Simulation summary

Formula; Symmetry; Method; Computed electronic band gap [eV]
Pb16Zr3Ti12TeO48; I4mm; r²SCANh; 2.87